Simulation summary

* tetragonal Ca<sub>7</sub>Sb<sub>3</sub>ON (space group I4mm, No. 107): diffusion Monte Carlo on cohesion (with LDA's fixed nodes) diffusion Monte Carlo cohesive energy 3.88 eV/atom
* α-TeO<sub>2</sub> (space group P4<sub>1</sub>2<sub>1</sub>2, No. 92): diffusion Monte Carlo on cohesion (with LDA's fixed nodes) diffusion Monte Carlo cohesive energy 3.55 eV/atom [experiment: cohesive energy = 3.57 eV per atom (heats of formation)]
* monoclinic BeAs<sub>2</sub> (space group C2/c, No. 15): diffusion Monte Carlo on cohesion (with LDA's fixed nodes) diffusion Monte Carlo cohesive energy 3.30 eV/atom
* zircon-type ScPO4 (space group I41/amd): diffusion Monte Carlo on cohesion (with LDA's fixed nodes) diffusion Monte Carlo cohesive energy 6.26 eV/atom
* CdI2-type ZrSe<sub>2</sub>: diffusion Monte Carlo on cohesion (with LDA's fixed nodes) diffusion Monte Carlo cohesive energy 5.28 eV/atom [experiment: cohesive energy = 5.09 eV per atom (heats of formation)]
* cubic Ca<sub>3</sub>SbN (space group Pm-3m, No. 221): diffusion Monte Carlo on cohesion (with LDA's fixed nodes) diffusion Monte Carlo cohesive energy 3.82 eV/atom
* rhombohedral LaScO<sub>3</sub> (space group R3c, No. 161): diffusion Monte Carlo on cohesion (with LDA's fixed nodes) diffusion Monte Carlo cohesive energy 7.12 eV/atom
* Ca(H2PO4)2·H2O (space group P-1): diffusion Monte Carlo on cohesion (with LDA's fixed nodes) diffusion Monte Carlo cohesive energy 4.56 eV/atom